Computed values

| Compound | Space group | Case | Theory | Longitudinal modulus C_L as entered in AMSET [GPa] |
|---|---|---|---|---|
| TlCuZrSe3 | Cmcm, orthorhombic | temperature: 600, bands: hse06, carriers: electrons, doping: 19 | strained cells' stresses (r²SCAN+rVV10) | 80 |
| TlCuHfS3 | Pnma | - | strained cells' stresses (r²SCAN) | 90 |
| SrPb4Se5 | P4/mmm | - | strained cells' stresses (r²SCAN+rVV10) | 92 |
| InSbTe | Pnma, orthorhombic | temperature: 600, bands: hse06, carriers: electrons, doping: 19 | strained cells' stresses (r²SCAN) | 39 |
| Pb4MgSe5 | I4, tetragonal | temperature: 600, bands: hse06, carriers: electrons, doping: 19 | strained cells' stresses (r²SCAN+rVV10) | 86 |
| ordered CdSb0.75As0.25 | P21, monoclinic | temperature: 600, bands: hse06, carriers: holes, doping: 19 | strained cells' stresses (r²SCAN+rVV10) | 82 |
| Tl2GeTe3 | P21/c, monoclinic | temperature: 600, bands: hse06, carriers: holes, doping: 19 | strained cells' stresses (r²SCAN+rVV10) | 36 |
| Ag2MgSiTe4 | I-4, tetragonal | temperature: 900, bands: hse06, carriers: electrons, doping: 19 | strained cells' stresses (r²SCAN+rVV10) | 64 |
| Cd4AsP3 | P21 | temperature: 600, bands: hse06, carriers: holes, doping: 19 | strained cells' stresses (r²SCAN+rVV10) | 111 |
| Pb7Bi4Se13 | C2/m, monoclinic | - | strained cells' stresses (r²SCAN+rVV10) | 73 |
| InTe | P63/mmc, hexagonal | temperature: 600, bands: hse06, carriers: holes, doping: 19 | strained cells' stresses (r²SCAN+rVV10) | 40 |
| BaNiC2 | P41 | temperature: 600, bands: hse06, carriers: holes, doping: 19 | strained cells' stresses (r²SCAN+rVV10) | 158 |